Calculations on monoclinic CdAuSeCl (C2/m) with r2SCAN+rVV10 yield an atomic volume of 24.2 Å3/atom.